Calculated properties

When aqueous [SiF3(OH)3]²⁻ (octahedral, singlet) is calculated with ωB97M-V/SMD//B3LYP-D4 with no outer waters, the lowest Wiberg bond order from Si to F is 0.45, the highest Wiberg bond order from Si to F is 0.47, the lowest Wiberg bond order from Si to hydroxide is 0.55 and the highest Wiberg bond order from Si to hydroxide is 0.57.
We ran ωB97M-V/SMD//B3LYP-D4 with no outer waters on SiF3(OH)2⁻ (aq) (trigonal bipyramidal, singlet) and found that its lowest Wiberg bond order from Si to F is 0.48, its highest Wiberg bond order from Si to F is 0.57 and its Wiberg bond order from Si to hydroxide is 0.70.